Computed values

- gaseous YCl, name: yttrium monochloride: binary-encounter-Bethe (BEB) theory on Hartree-Fock orbitals with an ωB97M-V threshold (remark: not checked against measurements; Hartree-Fock's electronic state may differ from DFT's) peak total electron-impact ionisation cross-section 9.21 Å², electron energy at the peak of the ionisation cross section 51 eV
- bond-switching model of amorphous SiO₂ at normal density, reaction Si-O + NH3 → Si-NH2 + H-O of one molecule with one Si-O bond, one representative site, d(Si–O) = 1.61 Å, ∠Si–O–Si = 132°, attacked Si bound to 4 O, leaving O to 2 Si: r2SCAN+rVV10 (remark: barely checked against measurements; the glass is a bond-switching model; probably about 0.2 eV too low, to judge by coupled cluster on molecules; the attacked bond doesn't fully break) TS energy (relative to the isolated molecule and bare glass) 1.76 eV, energy barrier relative to the most stable pre-reaction complex at the bond 2.04 eV
- overall reaction RuO₄(g) + 4 CH₃CH(CH₃)OH(g) → Ru(s) + 4 CH₃C(CH₃)O(g) + 4 H₂O(g): ωB97M(2) with measured sublimation enthalpies (remark: the same calculation in ωB97M-V missed its lab check) heat of reaction at 298 K (ΔH) -4.87 eV
- monoclinic ZrO₂, interstitial H atom next to an interstitial F atom, charge -1, spin 1/2, about C1 symmetry, nucleus: Zr with 7 O at 2.06 to 2.28 Å, 3.34 Å from the atom with the most spin: r2SCAN on HSE06 geometries (remark: hardly checked against measurements for such a metal; this charge is never the stable one; much of the isotropic part may be the PAW potential's error; the isotropic part is numerically unsure by about 3 MHz; the orbital term is left out, and may be large; the isotropic part lacks core polarization; in a test radical the isotropic part was over 25% off the all-electron value) a_iso(⁹¹Zr) 7.52 MHz
- HfZrO₄ (Pc), O vacancy next to a Hf vacancy, ordered alloy, lowest-energy configuration for each charge state: r2SCAN (remark: the supercell may bias an open shell's anisotropy; not checked against measurements) ∂E^f/∂ε_biax, (001) plane, tensile ε > 0, q = -3, EF = VBM -52 meV/%, linear coefficient of E_f(ε) for uniaxial stress in the [100] direction, ε > 0 in tension, charge state -3, εF at the VBM 43 meV/%
- non-polar orthorhombic (Pbcn) HfO2 with C on 3.12% of the cation sites, stress-free, one quasi-random Hf31CO64 cell: r2SCAN (remark: not checked against measurements) ΔE vs. Pca2_1 50.9 meV per formula unit
- a-Si₃N₄ with 4.3 NH₂/nm² and 4.3 NH/nm², surface N atom (bonded to 3 Si, and to Hf of the adsorbate; 1.5 Å below the adsorbate-free surface's top heavy atom) beside intact adsorbed Hf(OMe)4, areal coverage of 0.86 per square nanometer: PBEsol ΔSCF on r2SCAN+rVV10 geometries (remark: its lab check passed, but had no case like this; one small patch, and a learned potential made the glass; the surface is metastable, as it has a lower form) N 1s core ionization energy (relative to the vacuum level of the surface with no adsorbate, calibrated using one experimental peak) 401.78 eV, N 1s binding energy shift relative to the substrate peak 0.61 eV
- 1.5% biaxially compressed SiO₂/Si(001), Si atom (bonded to 1 H at 1.49 Å and 3 Si at 2.31 to 2.35 Å; 0.9 Å into the Si from the interface) in a stack: HSE06 (remark: one small model of the interface) Si IAO charge (ground state) 0.04 e